The reaction SiH2Cl2(g) + H* → SiH2Cl* + HCl(g) (exchange with a surface group; the molecule's Si atom gives one of its own H atoms to the leaving group, and takes the surface's) at a surface Si atom on hydrogen-terminated 4H-SiC(11-20) surface (cell area 1.07 nm²) was studied in HSE06-D3(BJ)//r2SCAN+rVV10 with a CCSD(T) cluster correction (remark: not checked against measurements; a lower path may exist), where its activation barrier (from the adsorbed state) equals 2.90 eV, its transition-state energy (relative to the separated reactants) equals 2.51 eV, its reverse barrier (from the adsorbed products) equals 1.97 eV and its overall barrier (largest rise from any state to a later one, desorption included) equals 2.90 eV.

the gas-phase dissociative ionization e⁻ + Ni(vtms)(CO)3 → Ni(vtms)(CO)2⁺ + CO + 2 e⁻ (vtms: vinyltrimethylsilane) was studied in B2GP-PLYP-D3(BJ)//ωB97X-D3(BJ) (remark: not checked against measurements; the double hybrid and the other functionals disagree), where its thermochemical threshold energy at 0 K equals 10.18 eV.

a-InGaZnO (In:Ga:Zn = 4:1:1) with one O atom replaced by Cl (O site, original bond lengths Ga–O 2.00 Å, Zn–O 2.07 Å, In–O 2.27 and 2.30 Å, E_F at the CBM, referenced to ½Cl2 and ½O2) was studied in HSE06 (relaxed in HSE06) (remark: a learned potential made the glass; not checked against measurements; one site in one model), where its formation energy (charge +1) equals 0.99 eV.

A surface O atom (bonded to 2 H and Zn; donating 2 H bonds to O; 0.5 Å above the adsorbate-free surface's top heavy atom) beside reacted SiHMe3 (split into C3H9Si (on O) and H (on Zn)) on hydroxylated wurtzite ZnO(0001), with 5.6 bridging OH per nm² (coverage 0.92 per nm²) was studied in PBEsol ΔSCF on r2SCAN+rVV10 geometries (remark: its lab check passed, but had no case like this; the slab has an unscreened polarization field; the slab's own field lowers the top's lines by roughly 0.2 eV against the substrate's; other products may be lower), where its core-level O 1s binding energy (from the vacuum level of the adsorbate-free surface, calibrated to one measured line) equals 536.09 eV and its core-level O 1s binding-energy shift (relative to the substrate's own line) equals 2.56 eV.

An O substitutional on N adjacent to a B substitutional on Al in aluminum nitride (charge -1, C1 but nearly Cs symmetry, atom: the defect's B, with 3 N and 2 Al as neighbours) was studied in r²SCAN, where its on-site force constant (stiffest axis, with all other atoms held) equals 20.0 eV/Å², its on-site force constant (middle axis, with all other atoms held) equals 14.8 eV/Å² and its on-site force constant (softest axis, with all other atoms held) equals 13.3 eV/Å².

Within r2SCAN+rVV10, a shorted metal-ferroelectric-metal structure of Pca2_1 HfO2(001) with Ti-terminated TiN(111) as top and bottom electrodes (8 cation planes thick, rock-salt TiN strained to fit the film, abrupt single-domain model, polarization counted from cubic fluorite, with 1/2 O removed and 1/2 N added for each outermost cation at its top interface, polarized toward the top interface) (remark: not checked against measurements; a band edge is near the Fermi level in r2SCAN+rVV10, so carriers may spill into the film; electrons in the film probably pin an interface's barrier) is found to have a shift of the top interface's electron barrier from the stoichiometric interface's of -1.00 eV.

Within PBEsol ΔSCF on r2SCAN+rVV10 geometries, an F atom (in F5W; bonded to W; F-W 1.85 Å; one of 3 alike) of reacted WF6 (split into F5W (on Ge and Si) and F (on Si)) on bare Si0.5Ge0.5(100) slab with surface dimers buckled in a p(2 × 2) pattern (at a coverage of 0.82/nm²) (remark: not checked against measurements; one random arrangement of the alloy; other products may be lower; less sure, as electrons probably drifted into a level that the hole pulls down) is found to have a core-level F 1s binding-energy shift (relative to F bonded to W in gaseous WF6) of -3.38 eV.

A W substitutional on Hf adjacent to a Ba substitutional on Hf in monoclinic hafnia (charge -2, spin 1, about C1 symmetry, nucleus: W with 7 O at 1.94 to 2.27 Å, part of the defect and with the most spin) was studied in DD-PBE0 on HSE06 geometries (remark: transition-metal guests' couplings missed their lab check; much of the isotropic part may be the PAW potential's error; the PAW potential made test molecules' isotropic parts too large; the orbital term is left out, and may be large; the isotropic part lacks core polarization), where its isotropic ¹⁸³W hyperfine coupling a equals -192 MHz.

the reaction Rh(EtCp)(cod)* + O* → Rh(cod)* + cyclo[C(CH2CH3)(O)CHCHCHCH]* on Rh(111) precovered with 7.6 O per nm² (1.57 nm² cell, cod: 1,5-cyclooctadiene) was studied in RPBE//rev-vdW-DF2 (remark: includes a transfer of charge that depends on the cell, and is probably overstated; the layer has a lower arrangement that the search missed; the barrier may be too high, as the path starts above the reactants' lowest state; the layer rearranges into a higher form than its reference, and a lower one may exist; the search may have missed a lower arrangement of the layer; the barrier may be too low, as DFT didn't follow the whole path; a lower path may have been missed; DFT didn't follow the whole path), where its activation barrier from the separately adsorbed reactants equals 2.32 eV.

Within LC-ωPBE, dangling bond on a silicon atom with two Si and one O nearest neighbors, in the vicinity of the HfO2/Si(001) interface (0.4 Å into the Si from interface 1, the upper (001) face of Si against HfO2, total charge 0, reaction: Si• + HCl → Si-Cl + H) (remark: one path at one site in one model; the released atom ends up bonded, not free; an end point may not be fully relaxed; the path dips below its end; the products have a lower arrangement; not checked against measurements) is found to have an energy of the final state relative to the neutral dangling bond alone and HCl in the gas of 0.42 eV.

The band of the Si-O stretch of O bonded to Si and W (mixed with the W-O stretch of O bonded to Si and W; one mode per cell) at the reacting site after the step O-SiMe3* + WF6 → O-WF5* + SiMe3F (earlier: SiMe3(NMe2) binds at O-H and loses NMe2 as HNMe2) on low-cristobalite SiO2(101) (single-silanol coverage: 4.9 nm⁻²) (1.6 nm² surface cell) was studied in GGA-PBEsol (remark: not checked against measurements; the product may have lower forms), where its infrared intensity (per cell, field normal to the surface) equals 570 km/mol.

Within binary-encounter-Bethe (BEB) theory on G0W0 levels//ωB97X-D3(BJ), gaseous CHF2OCH3 (name: difluoromethyl methyl ether) (remark: not checked against measurements) is found to have a total electron-impact ionization cross section at 200 eV of 7.64 Å², a total electron-impact ionization cross section at 500 eV of 4.88 Å² and a total electron-impact ionization cross section at 1000 eV of 3.06 Å².

Within harmonic transition-state theory on RPBE//rev-vdW-DF2, the step in which adsorbed TiF4 and adsorbed H react to give adsorbed TiF3 and adsorbed HF on Si/Ti-terminated Ti5Si3(0001) (remark: the program warned about an electronic state) is found to have a log10 of the forward rate constant in s⁻¹ (200 °C, per site at unit coverages) of -15.1, a log10 of the forward rate constant in s⁻¹ (300 °C, per site at unit coverages) of -10.2, a log10 of the forward rate constant in s⁻¹ (400 °C, per site at unit coverages) of -6.7 and a log10 of the backward rate constant in s⁻¹ (300 °C, per site at unit coverages) of 5.8.

C on O's site in Aurivillius-phase SrBi2Ta2O9 (Cmc21) (on the 8b site with 1 Ta neighbours at a mean 1.89 Å) was studied in HSE, where its distance from the C atom to its nearest neighbour, O (charge +6) equals 1.27 Å, its displacement of the C atom from the lattice site (charge +6) equals 1.28 Å, its distance from the C atom to its nearest neighbour, Ta (charge -2) equals 1.95 Å and its displacement of the C atom from the lattice site (charge -2) equals 0.22 Å.

Pt migration by the interstitial mechanism in zinc-blende GaAs (F-43m) (path: the lowest for long-range travel, charge 0) was studied in GGA-PBEsol, where its migration barrier equals 0.44 eV.

the reactant complex of the gas-phase protolysis TiF4 + CH3SH → Ti(CH3S)F3 + HF (singlet) was studied in PBE0-D3(BJ)//ωB97X-D3(BJ) (remark: not checked against measurements), where its enthalpy at 298 K relative to the separated reactants equals -36.4 kJ/mol.

Within B2GP-PLYP-D3(BJ)//ωB97X-D3(BJ), the gas-phase ion-pair formation e⁻ + Mg(EtCp)(NH2) → Mg(NH2)⁺ + EtCp⁻ + e⁻ (remark: not checked against measurements) is found to have a thermochemical threshold energy at 0 K of 8.90 eV.

Within ωB97M-V/SMD//B3LYP-D4, the aqueous oxidation of the Si-As bond of SiH2(OH)-AsH2 (a cluster model of arsenic-doped silicon) by peracetic acid with HF (multi-step oxidation pathway, 3 extra explicit waters, 1 mol L⁻¹ pre-associated etchant) (remark: this method missed its lab check) is found to have a gas-phase electronic part of the Gibbs energy barrier at 25 °C of 12.6 kJ/mol, a continuum solvation part of the Gibbs energy barrier at 25 °C of 17.4 kJ/mol, a zero-point part of the Gibbs energy barrier at 25 °C of 2.6 kJ/mol, a thermal enthalpy part of the Gibbs energy barrier at 25 °C of -2.9 kJ/mol and an entropic (-TΔS) part of the Gibbs energy barrier at 25 °C of 58.1 kJ/mol.

the ZrSSe-on-PtSe2 bilayer, with the ZrSSe layer ordered Se-Zr-S upward, going from AbC AbC to AbC BcA stacking by sliding (site order bottom to top, uppercase = anion, coherently strained layers) was studied in r2SCAN+rVV10 (remark: not checked against measurements), where its interlayer binding energy (in AbC AbC stacking) equals 19.05 meV/Å², its sliding barrier (out of AbC AbC stacking) equals 29.69 meV per unit cell, its sliding barrier per area (out of AbC AbC stacking) equals 2.492 meV/Å², its sliding barrier (out of AbC BcA stacking) equals 8.16 meV per unit cell and its peak interlayer shear stress (out of AbC AbC stacking) equals 532 MPa.

A Ti atom (bonded to 1 H at 1.96 Å, 2 C at 2.07 Å and 2 Al at 2.86 to 2.99 Å; bonded to the added H; 2.2 Å into the electrode from the electrode's other outer plane) at interstitial H (4.0 Å into the electrode from the electrode's outer plane) in a stack of amorphous HfO2 layer between (001)-oriented Ti3AlC electrodes was studied in PBEsol ΔSCF on r2SCAN geometries (remark: atoms' shifts narrowly missed their lab check; one small model of the interface; the stack's own moments are left out), where its core-level Ti 2p binding-energy shift (relative to the same atom without the defect) equals -0.03 eV, its initial-state part of the Ti 2p shift (relative to the same atom without the defect) equals -0.04 eV and its final-state (screening) part of the Ti 2p shift (relative to the same atom without the defect) equals 0.01 eV.

solid Ti(C15H39N4Si3)(NHtBu) (C15H39N4Si3 has SMILES C[Si](C)(C)[N-]CCN(CC[N-][Si](C)(C)C)CC[N-][Si](C)(C)C) (molecular crystal, space group Cc, 2 formula units per primitive cell, hypothetical packing copied from the Zr analogue, an ordered model of a disordered crystal) was studied in rev-vdW-DF2 (remark: this method missed its lab check on differences between like compounds; probably too high, as the crystal has no thermal expansion or disorder), where its sublimation entropy at 298 K and 1 bar equals 237 J/(mol K).

the metathesis reaction SiH3N(CH3)2 + TiCl4 → SiH2ClN(CH3)2 + TiHCl3 in the gas phase was studied in PW6B95-D3(BJ)//ωB97X-D3(BJ) (remark: not checked against measurements), where its reaction enthalpy at 298 K equals 59.9 kJ/mol.

An O atom (neighbours Zn at 1.96 Å (which has 4 O), In at 2.13 Å (6 O), In at 2.13 Å (6 O), In at 2.18 Å (6 O)) in amorphous In-Ga-Zn oxide (In:Ga:Zn = 3:1:1) (defect-free, quenched sample 6, 1 eV broadening, energy scale calibrated to ZnO's measured peak) was studied in r2SCAN with a full core hole (remark: such values missed their lab check; a learned potential made the glass), where its onset of the O K-edge absorption (where the cross-section reaches 0.25 Mb) equals 532.00 eV, its centroid of the O K-edge absorption (over 528 to 548 eV) equals 538.53 eV, its peak energy of the O K-edge absorption (1st of 2 peaks) equals 533.7 eV and its peak energy of the O K-edge absorption (2nd of 2 peaks) equals 538.4 eV.

Within LDA, cubic rocksalt (B1) AlN with 25% dysprosium substitution on the cation sublattice (0 GPa, Al36Dy12N48 quasirandom supercell, single configuration) (remark: the same calculation in r2SCAN+rVV10 missed its lab check) is found to have an energy relative to the wurtzite phase of 276.6 meV per formula unit.